DFT results

r2SCAN ΔSCF on r2SCAN+rVV10 geometries predicts that a surface O atom (bonded to H and Hf, and to Al of the adsorbate; level with the adsorbate-free surface's top heavy atom) beside the adsorbed product of the step O-H* + AlMe2(OiPr) → O-AlMe(OiPr)* + CH4 on hydroxyl-covered m-HfO2(-111) with terminal OH at 2.3/nm², bridging OH at 2.3/nm² and H2O at 2.3/nm² (θ = 0.76 nm⁻²) (remark: its lab check passed, but had no case like this; the product may have lower forms) has an O 1s binding energy (referenced to the vacuum level of the adsorbate-free surface, calibrated to one measured line) of 537.06 eV, an O 1s core-level shift with respect to the substrate line of 2.33 eV, a ΔBE_initial(O 1s) vs. substrate peak of 0.87 eV and a core-hole screening contribution to the O 1s BE shift relative to the substrate signal of 1.46 eV. PBEsol ΔSCF on r2SCAN+rVV10 geometries predicts that a surface O atom (bonded to Si, and to V of the adsorbate; 0.3 Å below the adsorbate-free surface's top heavy atom) beside the adsorbed product of the step O-VO(OiPr)2* → O-VHO(OiPr)* + Me2C=O (earlier: VO(OiPr)3 binds at O-H and loses OiPr as iPrOH) on α-cristobalite SiO2(101) with 4.9 Q³ silanols/nm² (θ = 0.61 nm⁻²) (remark: its lab check passed, but had no case like this; the product may have lower forms) has an O 1s binding energy (referenced to the vacuum level of the adsorbate-free surface, calibrated to one measured line) of 537.32 eV and an O 1s core-level shift with respect to the substrate line of -0.62 eV.